DFT results

With transition-state theory on rev-vdW-DF2//r2SCAN+rVV10, we obtain for the reaction Ru(EtCp)2 → C14H17Ru* + H* (by C-H scission, on the surface's metal atoms; Ru(EtCp)2 = bis(ethylcyclopentadienyl)ruthenium) at a full inhibitor layer of 1-octanethiol (bound by OctSH → C8H17S* + ½ H2; 5.6 per nm²) on bare TiN(100) slab (1.78 nm² supercell, gas pressure 10 Pa) (remark: not checked against measurements; from a constrained structure, not a true saddle; its electronic state is in doubt; with estimated vibrations) a Arrhenius activation energy of the reaction from the adsorbed state (250 °C) of 7.12 eV and a log10 of the rate constant of the reaction from the adsorbed state in s⁻¹ (250 °C) of -55.1.